First-principles data

r2SCAN+rVV10 gives NaTmS2(10-14) (R-3m) on top of GaAs(110) (F-43m), fit 2 an ideal work of separation of 0.529 J/m², a shortest nearest-neighbour distance across the interface of 2.48 Å and an interfacial dipole energy of -0.954 eV.
r2SCAN with HSE06 band edges gives CaZr on a-Al2O3 (remark: a learned potential made the glass; doubtful) a Schottky barrier to the valence band of 5.16 eV.
r2SCAN+rVV10 gives Mg(0001) (P6_3/mmc) on top of BaCu2Se2(101) (Pnma) a shortest nearest-neighbour distance across the interface of 2.60 Å and an interfacial dipole energy of -0.0220 eV.
r2SCAN+rVV10 gives P-6m2 WN(10-12) on Pnma CaZrO3(010) (remark: this method failed a lab check: work of separation) an ideal work of separation of 2.27 J/m².
r2SCAN+rVV10 with HSE06 band edges gives P-3m1 Nd2O3(0001) on P42/mnm SnO2(100) (remark: 4f levels left out) a valence-band edge of Nd2O3 above that of SnO2 of 0.751 eV and a conduction-band edge of Nd2O3 above that of SnO2 of 3.17 eV.
r2SCAN with HSE06 band edges predicts that In3Hf on a-HfSiO4 (remark: a learned potential made the glass; doubtful) has a Schottky barrier to the valence band of 4.51 eV.
r2SCAN+rVV10 gives AlSb(110) (F-43m) on top of GaP(110) (F-43m) an ideal work of separation of 0.886 J/m², a shortest nearest-neighbour distance across the interface of 2.40 Å and an interfacial dipole energy of -0.134 eV.
r2SCAN+rVV10 with HSE06 band edges predicts that Al4CO4(110) (Cmc2_1)/Ag2SO4(001) (Fddd), fit 2 has a valence-band edge of Al4CO4 above that of Ag2SO4 of 0.153 eV and a conduction-band edge of Al4CO4 above that of Ag2SO4 of 2.20 eV.